Calculated properties

r2SCAN+rVV10 predicts that hexagonal WS2(0001) on hexagonal MoSe2(0001), fit 2 has a work of separation of 0.307 J/m², a shortest distance across of 3.43 Å and an interface dipole of 0.0256 eV.
r2SCAN+rVV10 predicts that cubic Ca(111) on hexagonal BaAgSb(10-10) (remark: this method failed a lab check: work of separation) has a work of separation of 1.03 J/m².
r2SCAN+rVV10 gives Ru(0001) on top of spinel-type ZnGa2O4(001) (remark: this method failed a lab check: a work of adhesion's change between two substrates) a work of separation of 1.54 J/m², a work of adhesion (at most twice the metal's surface energy) of 1.54 J/m² and a contact angle of 122 degrees.
r2SCAN+rVV10 gives cubic Li(111) on tetragonal Pt3Ge(101) a work of separation of 2.79 J/m², a shortest distance across of 2.39 Å and a contact potential of -2.48 eV.
r2SCAN+rVV10 predicts that Ni(001) on Ca-ended CaSnO3(010) (orthorhombic perovskite structure) (remark: this method failed a lab check: a work of adhesion's change between two substrates) has a work of separation of 1.37 J/m², a work of adhesion (at most twice the metal's surface energy) of 1.37 J/m² and a contact angle of 122 degrees.
r2SCAN+rVV10 gives P42/n Nb3Si(100) on Fm-3m Cu(100) a work of separation of 3.54 J/m², a shortest distance across of 2.35 Å and a contact potential of -0.964 eV.
r2SCAN+rVV10 predicts that hexagonal Ni3N(10-11) on rhombohedral MgCN2(11-20) (remark: this method failed a lab check: work of separation) has a work of separation of 1.25 J/m².
r2SCAN+rVV10 predicts that Fd-3m Si(100) on Fm-3m NaBr(100) has a work of separation of 0.359 J/m², a shortest distance across of 2.50 Å and an interface dipole of 1.34 eV.